First-principles data

When WF$_6$ adsorbed on the amorphous HfO$_2$ surface carrying 6.7 OH per square nanometre (0.84 intact molecules per nm²) is calculated with rev-vdW-DF2//r²SCAN+rVV10 (remark: not checked against measurements; partly dissociated, with a bond stretched by over 18%; one small patch, and a learned potential made the glass; a bond of the surface opens), the adsorption energy E$_{ads}$ (negative = exothermic) is -1.47 eV.
When a Zn atom (bonded to 5 O at 1.95 to 2.33 Å) in a-In–Ga–Zn–O with cation ratio In:Ga:Zn = 1:2:1 (pristine, quenched model 1) is calculated with LAK on r²SCAN geometries (remark: such values missed their lab check; a learned potential made the glass), the ⁶⁷Zn quadrupole coupling constant (C_Q) is 15.1 MHz.
When one N2 molecule in SiO$_2$ glass of ordinary density modelled by the bond-switching method (at the top of the barrier for crossing a ring of 7 Si and 7 O at one periodic cell's bottleneck, centred 2.38 Å from the nearest atom of the undisturbed structure, closest gas–glass contact N–O 2.53 Å) is calculated with r²SCAN+rVV10 (remark: the glass is a bond-switching model), the highest harmonic frequency of the guest (host atoms fixed) is 2480 cm-1, the 2nd highest harmonic normal-mode frequency of the gas species with the glass network fixed is 280 cm-1, the 3rd highest harmonic frequency of the guest (host atoms fixed) is 260 cm-1, the 4th largest harmonic wavenumber of the guest species with the host immobilized is 210 cm-1 and the 5th largest harmonic wavenumber of the guest species with the host immobilized is 190 cm-1.
We ran PBE0-D3(BJ)//ωB97X-D3(BJ) on the gas-phase dissociation SeEtCl → SeCl + C2H5 (remark: not checked against measurements) and found that its energy required to break the bond at T = 0 K is 2.54 eV.
When SrPb3 (Pm-3m) (r2SCAN structure) is calculated with PBEsol + Boltzmann transport with a constant mean free path (remark: not checked against measurements; the lattice has imaginary phonons at 295 K in one or more functionals), the Δρ$_⊥$/ρ$_0$ (orbital, averaged over three axes, Bλ = 100 T·nm) is 6.9 %, the Δρ$_⊥$/ρ$_0$ (orbital, averaged over three axes, Bλ = 1000 T·nm) is 140 %, the longitudinal Lorentz-force magnetoresistance Δρ/ρ$_0$ (three-axis mean, B × mean free path = 100 T nm) is 2.5 % and the longitudinal Lorentz-force magnetoresistance Δρ/ρ$_0$ (three-axis mean, B × mean free path = 1000 T nm) is 22 %.
We ran PBEsol ΔSCF on r²SCAN+rVV10 geometries on a Si atom (in H2ISi; bonded to 2 H and I, and to Ge of the surface) of reacted SiH2I2 (split into H2ISi (on Ge and Si) and I (on Si)) on clean p(2×2)-reconstructed Si$_{0.5}$Ge$_{0.5}$(100) surface with asymmetric dimers (at a coverage of 0.82/nm²) (remark: not checked against measurements; one random arrangement of the alloy; other products may be lower; less sure, as electrons probably drifted into a level that the hole pulls down) and found that its Si 2p3/2 core-level shift relative to Si bonded to 2 H and 2 I in gas-phase SiH$_2$I$_2$ is -2.22 eV.
When the gas-phase reaction Zr(OMe)4(CO) → Zr(OMe)4 + CO is calculated with CCSD(T)//PBE0-D3(BJ) (remark: not checked against measurements), the BDE at 298 K is 6.3 kJ/mol.
We ran harmonic transition-state theory on r²SCAN+rVV10//rev-vdW-DF2 on the reaction SiH2N(C(CH3)(NCH3))(CH3)* → Me-amd* + SiH2* on Ni/Si-terminated NiSi(111) (Me-amd: N,N'-dimethylacetamidinate) (remark: the same calculation in rev-vdW-DF2 missed its lab check on barriers) and found that its log10 k$_f$(200 °C) in s⁻¹ is 3.8, its log10 k$_f$(300 °C) in s⁻¹ is 5.6, its log10 k$_f$(400 °C) in s⁻¹ is 6.9 and its log10 of the reverse rate constant in s⁻¹ at 300 °C, per site at unit coverages is 3.3.
We ran ωB97M(2) with measured sublimation enthalpies and rev-vdW-DF2's formation energy of the solid on the reaction Mo(CO)6(g) + Si2H6(g) → MoSi2(s) + 6 CO(g) + 3 H2(g) (remark: the same calculation in ωB97M-V missed its lab check) and found that its enthalpy of reaction at 298 K is 1.05 eV.
When gaseous In(NCO)3⁻ (doublet, anion of: tris(isocyanato)indium) is calculated with ωB97X-D3(BJ), the center–ligand internuclear distance R(In–N) is 2.115 Å and the N–In–N valence angle is 104 °.
When HfBr$_4$(ads) on TiN(111) with oxygen termination (1 ML, next nitrogen sites) and an H:O ratio of 1:3 in the terminating layer, H being bound to O (1.08 intact molecules per nm²) is calculated with r²SCAN+rVV10 (remark: an idealized termination), the shortest bond from adsorbate Hf to surface O is 2.02 Å, the shortest donor-H-to-acceptor distance in O-H···Br hydrogen bonds from the surface is 2.14 Å and the largest Br-Hf bond length change, adsorbed minus free molecule is 0.140 Å.
When (2,4-dimethylpentadienyl)(ethylcyclopentadienyl)ruthenium adsorbed on a full inhibitor layer of acetic acid (bound by AcOH → C2H3O2* + ½ H2; 7.6 per nm²), less one molecule per cell, on bare Ru(0001) slab (slab cell with a surface area of 1.57 nm²) is calculated with transition-state theory on optB88-vdW//r²SCAN+rVV10 (remark: not checked against measurements; with estimated vibrations), the lg(k$_{des}$/s⁻¹), molecular desorption, T = 150 °C is 11.7.
We ran r²SCAN with half a core hole on an O atom (neighbours In at 2.09 Å (which has 5 O), In at 2.16 Å (6 O), In at 2.19 Å (6 O); 3.59 Å from the defect) at an O vacancy (charge +2; the missing O was bonded to 2 In and 1 Ga; nearest metals Ga at 2.4 Å, In at 2.6 Å, Ga at 3.2 Å, In at 3.3 Å and Zn at 3.4 Å) in a-In–Ga–Zn–O with cation ratio In:Ga:Zn = 3:1:2 (remark: such values missed their lab check; a learned potential made the glass) and found that its O K-edge XAS onset shift vs. the same atom in the defect-free structure is 0.30 eV and its shift in the center of gravity of the O K-edge absorption relative to the same atom without the defect is 0.00 eV.
When the V_Al–B complex in Ti$_2$AlC (#194) is calculated with PBEsol on rescaled r²SCAN geometries (remark: not checked against measurements), the log₁₀ c$_v$ for 50% B trapping at 100 °C (c$_v$ in vacancies per host atom) is -13.8, the log₁₀ c$_v$ for 50% B trapping at 400 °C (c$_v$ in vacancies per host atom) is -8.3 and the log₁₀ c$_v$ for 50% B trapping at 800 °C (c$_v$ in vacancies per host atom) is -5.8.
When an H atom (neighbours Ga at 1.65 Å (which has 4 O), Ga at 1.79 Å (4 O); nearest O at 2.47 and 2.49 Å) at an O vacancy holding one H (charge 0; as H on metal; the missing O was bonded to 3 Ga; nearest metals Ga at 1.7 Å, Ga at 1.7 Å, Ga at 2.0 Å, Ga at 3.3 Å and Zn at 3.4 Å) in amorphous ternary oxide containing gallium and zinc in a mole ratio of 2 to 1 is calculated with HSE06 on r²SCAN geometries (remark: not checked against measurements; a learned potential made the glass; this form is never the stable one in HSE06), the A$_{iso}$(¹H) is 124 MHz, the ¹H A-tensor principal value (smallest by absolute value) is 115 MHz, the principal ¹H hyperfine coupling constant of intermediate magnitude is 119 MHz and the ¹H A-tensor principal value (largest by absolute value) is 137 MHz.
We ran PBEsol on the hcp Ru(0001) / 7.1 O atoms per nm² / fcc Rh(111) junction (listed from the bottom up, strained by up to 0.3%, close-packed rows parallel) (remark: the same calculation in r2SCAN missed its lab check; an idealized interface; the parted faces rebuild) and found that its work of separation at the weakest cut is 2.85 J/m2.
When gaseous Ru(OMe) (name: methoxoruthenium) is calculated with binary-encounter-Bethe (BEB) theory on Hartree-Fock orbitals with an ωB97M-V threshold (remark: not checked against measurements; Hartree-Fock's electronic state may differ from DFT's), the total ionization cross section at an incident electron energy of 50 eV is 10.4 Å², the total ionization cross section at an incident electron energy of 70 eV is 11.0 Å², the total ionization cross section at an incident electron energy of 100 eV is 10.8 Å², the total ionization cross section at an incident electron energy of 200 eV is 8.87 Å², the total ionization cross section at an incident electron energy of 500 eV is 5.36 Å² and the total ionization cross section at an incident electron energy of 1000 eV is 3.29 Å².
When an O atom (bonded to 2 In and 1 Ga; 1.57 Å from the defect) at an O vacancy (charge +2; the missing O was bonded to 1 In and 2 Ga; nearest metals Ga at 2.1 Å, In at 2.3 Å, Ga at 2.8 Å, In at 3.4 Å and Ga at 3.4 Å) in amorphous ternary oxide containing indium and gallium in a mole ratio of 3 to 1 is calculated with r2SCAN (remark: not checked against measurements; a learned potential made the glass; includes a lasting rearrangement of the glass; without the cell's charged background, about 0.2 eV higher per unit of positive charge; with the core hole its sign may differ), the O 1s BE shift (initial state only) vs. mean O BE of the defect-free film is 0.61 eV and the initial-state O 1s core-level shift (CLS) from the same atom's binding energy in the pristine structure is 0.85 eV.
We ran LAK on interstitial H in a heterostructure of monoclinic HfO$_2$(001) between TaC(001) electrodes (1.9 angstrom from the electrode's outer atomic plane at interface no. 1, 7.5×10¹³ per square centimetre) (remark: one site in one model; only its sign was checked against measurements) and found that its change in the barrier to electrons at the gate electrode (positive when the effective work function goes up) is 0.13 eV.
We ran ωB97X-D3(BJ) on the gas-phase abstraction Rh(cod)Cp + OH → Rh(cyclo[CH2CH2CHCHCH2CHCHCH])Cp + H2O (cod: 1,5-cyclooctadiene) and found that its reaction entropy ΔS$_r$ (298 K, 1 bar) is 16.1 J/(mol K) and its reaction zero-point energy change ΔE$_{ZPE}$ is -4.0 kJ/mol.
When an In atom (bonded to 6 O at 2.06 to 2.50 Å) in non-crystalline InGaZnO$_4$ (pristine, quenched model 7) is calculated with LAK on r²SCAN geometries (remark: such values missed their lab check, which had only other elements; a learned potential made the glass), the ¹¹⁵In NMR quadrupolar coupling parameter C_Q is 315 MHz.
We ran ωB97M-V//ωB97X-D3(BJ) on the gas-phase dissociation Si(iBu)Cl3 → Si(iBu)Cl2 + Cl (remark: not checked against measurements) and found that its energy required to break the bond at T = 0 K is 4.86 eV.
We ran HSE06-D3(BJ)//r²SCAN+rVV10 on the etch step *Ti + *OH + HBr(g) → *Ti-Br + H2O(g) (HBr turning OH into H2O) on hydroxylated anatase TiO$_2$(001) with 4.7 terminal OH/nm² (A = 1.28 nm² per surface cell) (remark: not checked against measurements; a better way to the gas may need less) and found that its desorption energy of the product molecule is 1.88 eV.
When the gas-phase reaction BiPh3 + H2O → BiPh2(OH) + C6H6 is calculated with transition-state theory on ωB97M(2)//PBE0-D3(BJ) (remark: not checked against measurements; the barrier from the reactants' complex may be much higher), the log10 of the rate per molecule in s⁻¹ at a co-reactant partial pressure of 100 Pa and 200 °C is -13.3, the log10 of the rate per molecule in s⁻¹ at a co-reactant partial pressure of 100 Pa and 300 °C is -10.6 and the log10 of the rate per molecule in s⁻¹ at a co-reactant partial pressure of 100 Pa and 400 °C is -8.6.
We ran HSE06 on N-decorated O vacancy near the interface of amorphous Al$_2$O$_3$ on amorphous In$_3$GaZn$_2$O$_8$ (6.7 Å deep in a-In$_3$GaZn$_2$O$_8$, measured from interface 2) (remark: one site in one model) and found that its total spin moment in charge state -1 is 0.00 Bohr magnetons, its N–In bond length, the shortest bond of the N atom, in charge state -1 is 2.086 Å and its net atomic charge on the N atom from IAO population analysis, charge state -1 is -0.94 e.
When the initial uptake of isopropoxodimethylaluminium after the inhibitor aniline (100 Pa; a layer with a one-molecule gap in each cell wherever it stays) on clean (110) surface of tungsten in comparison with amorphous SiO$_2$ bearing 4.1 OH per square nanometer (partial pressure of the precursor: 10 Pa) is calculated with transition-state theory on r²SCAN+rVV10 (no better than guessing on published processes) (remark: this method missed its lab check on sticking probabilities; first steps on ideal surfaces, not a film's selectivity; one patch of a glass that a learned potential made; the reference surface relaxed to a lower form; the slab has a lower form; this approach missed its lab check on selectivity; uptake on SiO2 may be too high; uptake on W(110) may be too high), the decadic logarithm of the uptake rate ratio r(W(110))/r(SiO$_2$) at 150 °C is 0.0, the decadic logarithm of the uptake rate ratio r(W(110))/r(SiO$_2$) at 250 °C is 0.0 and the decadic logarithm of the uptake rate ratio r(W(110))/r(SiO$_2$) at 350 °C is 0.0.
When the protonolysis reaction WOCl$_4$(g) + H$_2$O$_2$(g) → WO(OOH)Cl$_3$(g) + HCl(g) is calculated with ωB97X-D3(BJ), the reaction entropy ΔS$_r$ (298 K, 1 bar) is -12.6 J/(mol K) and the reaction zero-point energy change ΔE$_{ZPE}$ is -8.6 kJ/mol.
When an isolated Mo adatom on Co(0001) whose top layer contains W at a fraction of 1/4 is calculated with r²SCAN+rVV10 (remark: this method missed its lab check on metal adatoms; the added element's arrangement is assumed), the adatom adsorption energy E$_{ads}$ (gas-phase atom as zero, negative if bound) is -4.068 eV.
We ran ωB97M-V/C-PCM//B3LYP-D4 on the splitting of the silicon–hydrogen bond of Si(GeH$_3$)$_3$–H (a cluster mimicking SiGe) by the HF$_2$⁻ anion in water (3 additional explicit water molecules, 1 M etchant, associative mechanism) (remark: this method missed its lab check) and found that its Gibbs free energy barrier at 25 °C (largest rise from the reactants or any preceding minimum) is 93.4 kJ/mol and its log10 of the pseudo-first-order Eyring rate constant per bond in s⁻¹ at 25 °C and 1 mol/L etchant is -3.6.
When an O atom (of a hydroxyl; neighbours Zn at 2.01 Å (which has 4 O), Zn at 2.02 Å (4 O), Zn at 2.04 Å (4 O); H at 0.979 Å; 0.98 Å from the defect) at interstitial H (charge +1; as a hydroxyl; nearest metals Zn at 2.5 Å, Zn at 2.5 Å, In at 2.7 Å, Zn at 2.7 Å and In at 3.0 Å) in a-In–Ga–Zn–O with cation ratio In:Ga:Zn = 2:1:3 is calculated with r2SCAN (remark: such values missed their lab check; a learned potential made the glass), the NQCC C_Q for ¹⁷O is -5.57 MHz and the asymmetry parameter η of the electric field gradient tensor is 0.51.
When the bcc Mo(110) / one sheet of graphene / hcp Ru(0001) junction (bottom→top, matched at 17:24:18 surface cells, ≤ 2.6% strain, relative twists 5° then 29° between adjacent close-packed rows, zigzag edge direction of the sheet) is calculated with r²SCAN+rVV10 (remark: the same calculation in r2SCAN missed its lab check; an idealized interface; a layer is distorted or partly rebuilt), the work of adhesion (between the lower Mo and the graphene) is 1.47 J/m² and the work of adhesion (between the graphene and the upper Ru) is 1.28 J/m².
When migration of atomic hydrogen out toward the stepped (321) face of molybdenum (least strongly bound atom of the H adlayer (14.4 nm⁻², 8 per cell), from its lowest-energy site within 2.15 Å below the surface to its lowest-energy adsorption site, other adatoms remaining on the surface) is calculated with rev-vdW-DF2 (remark: not checked against measurements), the overall energy barrier without zero-point correction is 0.01 eV, the ZPE-corrected barrier minus uncorrected barrier is -0.03 eV and the prefactor of the rate constant at 300 °C is 1e+13 s⁻¹.